{"compound": "Mn2O(PO4)", "space_group": "C2/c", "method": "DFT (r2SCAN)", "shear modulus μ [GPa]": 61, "Young's modulus E [GPa]": 161}
{"compound": "Cl6 Sn1 Tl2", "space_group": "No. 225", "method": "DFT (r2SCAN)", "shear modulus μ [GPa]": 9, "Young's modulus E [GPa]": 23}
{"compound": "Fe4 Ge4 Nb4 Ta1", "space_group": "No. 87", "method": "DFT (r2SCAN)", "shear modulus μ [GPa]": 72, "Young's modulus E [GPa]": 191}
{"compound": "RuReO4", "space_group": "Pnc2", "method": "DFT (r2SCAN)", "shear modulus μ [GPa]": 125, "Young's modulus E [GPa]": 322}
{"compound": "Cu1 K1 Mn1 S2", "space_group": "No. 119", "method": "DFT (r2SCAN)", "shear modulus μ [GPa]": 20, "Young's modulus E [GPa]": 51}
{"compound": "La5CuTi3O15", "space_group": "P3c1", "method": "r2SCAN+U", "shear modulus μ [GPa]": 80, "Young's modulus E [GPa]": 205}
{"compound": "H2 Ni10 O11", "space_group": "No. 164", "method": "r2SCAN+U+rVV10", "shear modulus μ [GPa]": 88, "Young's modulus E [GPa]": 223}
{"compound": "Hf2O3", "space_group": "P-4m2", "method": "DFT (r2SCAN)", "shear modulus μ [GPa]": 135, "Young's modulus E [GPa]": 345}